DFT results

formula & symmetry & theory & shear modulus [GPa] & modulus of elasticity [GPa] \\
\hline
monoclinic GeBr2 & #11 & r2SCAN+rVV10 & 7 & 16 \\
orthorhombic In9Cu2Eu3 & #71 & DFT-r2SCAN & 26 & 66 \\
LaAg3Zn2 & P6/mmm & DFT-r2SCAN & 33 & 87 \\
Au2SbAsTe2 & P1 & r2SCAN+rVV10 & 22 & 54 \\
orthorhombic K2Te2 & #55 & r2SCAN+rVV10 & 12 & 29 \\
tetragonal NiNb4P & #124 & r2SCAN+rVV10 & 108 & 277 \\
trigonal Cu2BaGeTe4 & #152 & r2SCAN+rVV10 & 22 & 55 \\
trigonal NbBe11LiO13 & #156 & DFT-r2SCAN & 155 & 374 \\
cubic ZnTc2Zr & #225 & r2SCAN+rVV10 & 53 & 146 \\
hexagonal CaLiPO4 & #173 & DFT-r2SCAN & 43 & 109 \\
InSe2 & C2/m & r2SCAN+rVV10 & 15 & 39 \\
tetragonal Pd2Li4GeTe & #115 & r2SCAN+rVV10 & 28 & 73 \\